According to MS-PBEl, the N_i (q = 0) defect in intermetallic Mg2Rh in #63 (supercell of 36 atoms, under magnesium-rich conditions) (remark: doubtful: it includes the strain energy of another functional's geometry) has a defect formation enthalpy ΔHf of 0.62 eV. According to MACE-MPA-0 (machine-learned potential), Mg2Ta2O7 in P-1 has a lowest q = 0 optical phonon frequency ν_opt (minus sign if imaginary) of 108.7 1/cm. At the HSE06 level, the V_Al (q = 0) defect in AlAs2Ga2N in #8 (36-atom supercell, elemental reference states) (remark: doubtful: it includes the strain energy of another functional's geometry) shows a defect formation enthalpy ΔHf of 4.70 eV. At the r2SCAN+SOC level, intermetallic V8W in #139 shows a V/N of 13.5 A^3/atom. At the DD-r2SCANH level, Sc substituting for Bi in rhombohedral BiAlO3 in R3c (1 in 8) shows a calculated largest energy gap near the Fermi level of 4.982 eV and a calculated energy gap between occupied and unoccupied states of 4.982 eV. According to PBEsol+SOC, a neutral Mg vacancy (next to 1 S and 3 Te) in Mg2STe in R3m (64-atom cell) has a total spin magnetic moment of the cell of 0.006 Bohr magnetons and a largest on-site spin moment of 0.000 Bohr magnetons. At the r2SCAN level, the (110) surface of Ti2CrAg in P4/mmm (4.3 Å film) shows an average nearest-neighbour interatomic distance of 2.477 Å, a film thickness (nucleus to nucleus) of 2.110 Å and a minimum distance between any two atoms of 2.364 Å. According to r2SCAN+SOC, Y4SiSeS2 in P2/m has an electronic DOS in a window of about ±0.4 eV centered on the Fermi energy of 0.315 states/eV per atom. At the PBEsol+DMFT level, B2Fe5Ge in #140 shows a maximum long-time d-shell magnetic moment in the paramagnetic phase of 1.338 Bohr magnetons, an instantaneous d-shell moment (maximum over sites) of 2.111 Bohr magnetons and a quasiparticle mass enhancement 1/Z of 2.899. According to r2SCAN, intermetallic Ag3Cu2InSn2 in #6 has a length of lattice vector a of 5.817 Å, a unit-cell edge length b of 4.407 Å and a lattice parameter c of 5.860 Å. According to r2SCAN+rVV10, the V_Rh (q = 0) defect in intermetallic RuRh4 in #12 (30 atoms/cell) has an electronic DOS in a window of about ±0.4 eV centered on the Fermi energy of 1.184 states/eV per atom. According to r2SCAN, ordered Mg0.4Cd0.4Hg0.2Te in #44 has a calculated Eg of 1.45 eV.